Calculated properties

DFT (r2SCAN) run on SrV2O6 [C2/c], (001) surface, 8.4 Å film finished: γ_surf = 0.5 J/m^2
hybrid DFT (HSE06) run on CoSn2 [I4/mcm], (100) surface plane, 6.3 Å thick layer (remark: doubtful: it includes the strain energy of another functional's geometry) finished: γ_surf = 0.7 J/m^2
DFT (PBEsol) run on ScHf4Rh5 [P4/mmm], (101) surface plane, 9.5 Å thick layer finished: γ_surf = 2.4 J/m^2
r2SCAN-L run on RuPtNi2Al2 [P4mm], (110) surface plane, 9.9 Å thick layer (remark: doubtful: it includes the strain energy of another functional's geometry) finished: γ_surf = 1.8 J/m^2
hybrid DFT (HSE06) run on AgInS2 [Pmn21], (100) surface plane, 4.1 Å thick layer (remark: doubtful: it includes the strain energy of another functional's geometry) finished: γ_surf = 0.2 J/m^2
DFT (r2SCAN) run on Ag3CuAl2 [P4mm], (110) surface plane, 4.3 Å thick layer finished: γ_surf = 1.1 J/m^2
DFT (LDA) run on ZrCoGe [P4/nmm], (100) surface plane, 9.5 Å thick layer (remark: doubtful: it includes the strain energy of another functional's geometry) finished: γ_surf = 2.3 J/m^2
HISS+SOC run on AgBiSF2 [Cmcm], (100) surface plane, 3.8 Å thick layer (remark: doubtful: it includes the strain energy of another functional's geometry) finished: γ_surf = 0.1 J/m^2
PET-MAD-S 1.6+D3(BJ) (machine-learned potential) run on MgCuP [P63mc], (10-10) surface, 10.2 Å film (remark: doubtful: the cells may differ in a second way, such as a distortion that only some of them made, so their differences needn't come from the stated change) finished: γ_surf = 1.4 J/m^2
MACE-MPA-0 (machine-learned potential) run on Sc2RuAl3 [P63/mmc], (10-10) surface plane, 4.6 Å thick layer finished: γ_surf = 1.4 J/m^2
WC run on Hf2ZrNi [P4/mmm], (110) surface plane, 11.2 Å thick layer (remark: doubtful: it includes the strain energy of another functional's geometry) finished: γ_surf = 1.9 J/m^2
DFT (r2SCAN) run on Ta2NbCN2 [P3m1], (11-20) surface, 5.9 Å film finished: γ_surf = 3.1 J/m^2
DFT (r2SCAN) run on Ba8Ca [I4/mmm], (110) surface plane, 9.0 Å thick layer finished: γ_surf = 0.3 J/m^2
r2SCAN+D3(BJ) run on Sc2S3 [C2/c], (010) surface, 10.8 Å film finished: γ_surf = 0.7 J/m^2
MACE-MPA-0 (machine-learned potential) run on Ga3PAs2 [C2], (100) surface, 11.8 Å film finished: γ_surf = 0.6 J/m^2
DFT (PBEsol) run on Ge11C [C2], (100) surface plane, 8.1 Å thick layer finished: γ_surf = 0.7 J/m^2
hybrid DFT (HSE06) run on pyrite-type PdSe2, (010) surface plane, 9.0 Å thick layer (remark: doubtful: it includes the strain energy of another functional's geometry) finished: γ_surf = 0.0 J/m^2
DFT (r2SCAN) run on Ni2Si [P-62m], (10-10) surface, 11.1 Å film finished: γ_surf = 2.3 J/m^2
TM run on SrHN [Cmcm], (100) surface plane, 12.9 Å thick layer finished: γ_surf = 0.5 J/m^2
hybrid DFT (HSE06) run on BeZn2SeTe2 [P3m1], (11-20) surface plane, 4.1 Å thick layer finished: γ_surf = 0.2 J/m^2
DFT (r2SCAN) run on BaPt3 [R-3m], (10-10) surface, 3.9 Å film finished: γ_surf = 1.2 J/m^2
AM05 run on LaYAsSb [R3m], (11-20) surface plane, 10.8 Å thick layer (remark: doubtful: it includes the strain energy of another functional's geometry) finished: γ_surf = 1.2 J/m^2
r2SCAN+SOC run on Ca6PdAu5 [Cmmm], (010) surface plane, 15.1 Å thick layer (remark: doubtful: it includes the strain energy of another functional's geometry) finished: γ_surf = 0.7 J/m^2
DFT (r2SCAN) run on K2SCl4Br2 [I4/m], (101) surface plane, 11.3 Å thick layer finished: γ_surf = 0.1 J/m^2
WC run on RbTlO [C2/m], (010) surface plane, 11.0 Å thick layer (remark: doubtful: it includes the strain energy of another functional's geometry) finished: γ_surf = 0.3 J/m^2
hybrid DFT (HSE06) run on Ti3NSe [Cmcm], (110) surface plane, 6.1 Å thick layer (remark: doubtful: it includes the strain energy of another functional's geometry) finished: γ_surf = 1.6 J/m^2
DFT (PBEsol) run on BaMn2Ge2 [I4/mmm], (101) surface plane, 11.5 Å thick layer finished: γ_surf = 1.2 J/m^2
hybrid DFT (HSE06) run on Na4GaI5 [C2/m], (010) surface, 9.1 Å film finished: γ_surf = 0.2 J/m^2
GAM run on V3Cr2Ru [P4/mmm], (101) surface, 11.0 Å film (remark: doubtful: it includes the strain energy of another functional's geometry) finished: γ_surf = 3.8 J/m^2
DFT (PBEsol) run on MgZnSi2O6 [C2/c], (001) surface plane, 9.9 Å thick layer finished: γ_surf = 1.2 J/m^2
r2SCAN+rVV10+SOC run on In4AlP2Sb3 [Cm], (010) surface plane, 8.7 Å thick layer (remark: doubtful: it includes the strain energy of another functional's geometry) finished: γ_surf = 0.6 J/m^2
DFT (r2SCAN) run on Ta2NbP3 [R32], (10-10) surface, 4.9 Å film finished: γ_surf = 2.4 J/m^2